First-principles data

At the r2SCAN+rVV10 level, polar orthorhombic HfO2 (space group 29) with a cation-site Sn fraction of 6.25% ((001) film, +2% epitaxial strain, one Hf30Sn2O64 SQS supercell) shows a mean bond length of tin atoms of 2.098 Å.